formula  symmetry  system  theory  theoretical gap between filled and empty levels [eV]
BiAt  #12  neutral vacancy on the At sublattice (VAt) (site 2 of 2), 24 atoms per supercell  rVV10  0.000
SrGeN₂  #14  neutral vacancy on the Ge sublattice (VGe), 32 atoms per supercell  DFT (PBEsol)  0.000
CaAl₄O₇  #15  Ge on the O site (GeO) (site 1 of 4), 1 of 28 replaced  DFT (PBEsol)  1.486
TaTe₃  #11  neutral vacancy on the Te sublattice (VTe) (site 5 of 6), 32 atoms per supercell  N12  0.000